Task: estimate the LDA result for SrBaOI2 (Ima2) (remark: doubtful: it includes the strain energy of another functional's geometry).
Answer: enthalpy of mixing ΔH_mix from the Ibam end members Sr2OI2 and Ba2OI2 7.809 meV per atom